reaction Pt(CH3C(O)CHC(CH2)O)(acac)* → Pt(acac)* + CH3C(O)CHC(CH2)O* on Si-terminated PtSi(011) (axes b < a < c), acac: acetylacetonate
functional: harmonic transition-state theory on rev-vdW-DF2
remark: this method missed its lab check on barriers; the barrier may be far too high, as the path may not begin at the reactant's lowest pose
log10(k$_f$/s⁻¹) at 200 °C: 8.6
log10(k$_f$/s⁻¹) at 300 °C: 9.5
log10(k$_f$/s⁻¹) at 400 °C: 10.1
log₁₀(k_−1/s⁻¹), reverse step, per site with θ = 1 for each reacting adsorbate, T = 300 °C: -0.5

CH$_2$CHCHCO(ads) → CHCHCHCO(ads) + H(ads) on the Rh(111) surface
functional: harmonic transition-state theory on rev-vdW-DF2
remark: this method missed its lab check on barriers
log10(k$_f$/s⁻¹) at 200 °C: 8.3
log10(k$_f$/s⁻¹) at 300 °C: 9.1
log10(k$_f$/s⁻¹) at 400 °C: 9.7
log₁₀(k_−1/s⁻¹), reverse step, per site with θ = 1 for each reacting adsorbate, T = 300 °C: 8.0
log10 of the reactive sticking coefficient at 300 °C: 0.0

CHC(ads) → C2(ads) + H(ads) on the Ru(0001) surface
functional: harmonic transition-state theory on r2SCAN+rVV10//rev-vdW-DF2
remark: the same calculation in rev-vdW-DF2 missed its lab check on barriers
log10(k$_f$/s⁻¹) at 200 °C: 0.7
log10(k$_f$/s⁻¹) at 300 °C: 2.9
log10(k$_f$/s⁻¹) at 400 °C: 4.5
log₁₀(k_−1/s⁻¹), reverse step, per site with θ = 1 for each reacting adsorbate, T = 300 °C: 5.7

the reaction BF* + H* → HF* + B* on Mo(321)
functional: harmonic transition-state theory on RPBE//rev-vdW-DF2
remark: only an estimate, as no saddle converged
lg(k$_f$/s⁻¹) at 200 °C, site-normalised, unit coverages: -4.9
lg(k$_f$/s⁻¹) at 300 °C, site-normalised, unit coverages: -1.8
lg(k$_f$/s⁻¹) at 400 °C, site-normalised, unit coverages: 0.4
log₁₀(k_−1/s⁻¹), reverse step, per site with θ = 1 for each reacting adsorbate, T = 300 °C: 12.6